Computed values

an O vacancy in amorphous InGaZnO4 of low density (5.24 g/cm³), 168-atom sample no. 2 / DD-PBE0 + transition-state theory with r2SCAN prefactors (remark: a learned potential made the glass; not checked against measurements) / log10(D [cm²/s]) (q = +2, T = 100 °C): -22.7 / log10(D [cm²/s]) (q = +2, T = 200 °C): -18.3 / log10(D [cm²/s]) (q = +2, T = 300 °C): -15.5 / log10(D [cm²/s]) (q = +2, T = 400 °C): -13.6